rock-salt KCl (space group Fm-3m); GW (G0W0 from PBE); theoretical band gap: 8.14 eV; vs lab value: band gap 8.5 eV (NaCl structure, approximate value)
Zr<sub>4</sub>N<sub>5</sub> (space group I4/m); DFT (r2SCAN); volume: 13.1 Å³/atom
MnFeSi<sub>2</sub> (space group Fm-3m); OFR2; formation energy: -0.37 eV/atom
IrNi<sub>5</sub> (space group P-62m), under biaxial strain of +0.75% in the (0001) plane; PBEsol+DMFT; largest lasting moment of a d shell in the paramagnet: 0.288 μB; largest instantaneous moment of a d shell: 1.062 μB; mass enhancement of the quasiparticles: 1.764
Hf3VCo4 (space group P4/mmm); DFT (PBEsol); lowest optical phonon at the zone centre (negative if imaginary): 52.06 cm⁻¹
WGaP (space group C2); LDA (VWN); theoretical band gap: 0.00 eV
MgAl<sub>2</sub>Ga (space group I-4m2); MACE-MPA-0 (machine-learned potential); lowest optical phonon at the zone centre (negative if imaginary): 124.5 cm⁻¹
Ti<sub>3</sub>Sn (space group Pm-3m), (001) biaxial strain, ε<sub>∥</sub> = +1.6%, ε<sub>⊥</sub> = 0; r2SCAN+SOC (remark: doubtful: the average over energy may be far from the value at the Fermi level itself, and can even change the other way); density of states within about 0.2 eV of the Fermi level: 1.247 states/eV per atom